DFT (r2SCAN) gives SnGe4Se4Te in R3m (-0.75% biaxial strain in the (0001) plane) an energy relative to the unstrained cell of 0.681 meV/atom and a mean in-plane stress, positive in tension of -0.565 GPa.
DFT-PBEsol predicts that Ga2CaO4 in Fd-3m has a lowest optical phonon at the zone centre (negative if imaginary) of 138.6 cm⁻¹, a mean electronic relative permittivity of 3.979, a mean lattice thermal conductivity at 300 K of 6.935 W/(m K), a mean lattice thermal conductivity at 300 K with a single isotope of each element of 6.958 W/(m K), a long-wavelength refractive index (mean over directions) of 1.995 and a birefringence (extraordinary less ordinary index) of 0.000. In the lab, Ga2CaO4 (phase not stated) shows a refractive index of 1.751 (at 589 nm, least principal value).
GFN1-xTB (tight binding) gives AlB3N4 in P-4m2 a computed band gap of 2.2 eV.
DFT-PBEsol predicts that D022 TaPt3 in I4/mmm has a lowest optical phonon at the zone centre (negative if imaginary) of 117.4 cm⁻¹.